1. MoTi$_{3}$Hf$_{2}$Si$_{4}$ (Pm, monoclinic): DFT (r2SCAN) density of states within about 0.4 eV of the Fermi level 0.479 states/eV per atom, energy of mixing from Hf5MoSi4 and Ti5MoSi4 in the P4/m structure 34.96 meV/atom
2. Ga2AlBAs4 (Cm), (010) surface, 9.6 Å film: r2SCAN+rVV10 electron affinity 4.36 eV
3. ZnCuHf (P-6m2, hexagonal), neutral zinc-on-copper antisite, 36-atom cell: DFT (r2SCAN) mean outward shift of the defect site's first shell of neighbours -0.008 Å, largest shift of a host atom 0.284 Å
4. ReSTe (I-4m2, tetragonal), cerium substituting for rhenium, 1 in 8: DFT (r2SCAN) calculated gap between filled and empty levels 0.000 eV
5. PdNbTiHf(110) (P4mm, tetragonal), 11.5 Å film: DFT (r2SCAN) calculated band gap 0.00 eV
6. Ni$_{6}$CoFe$_{2}$Mn (P2$_{1}$/m, monoclinic): DFT-PBEsol volume 10.8 Å³ per atom
7. HgAgSBr (Pmma, orthorhombic), tellurium substituting for sulfur, 1 in 8: MS-B86bl (remark: doubtful: it includes the strain energy of another functional's geometry) substitution energy -0.12 eV
8. GaTi$_{2}$C (R-3m, rhombohedral), neutral carbon vacancy, 28-atom cell, from the pure elements: DFT-PBEsol defect formation energy 3.17 eV